Calculated properties

tetragonal ordered Sr₀.₈Ba₀.₂Te (space group I4/mmm) by GGA-PBEsol → K0 35 GPa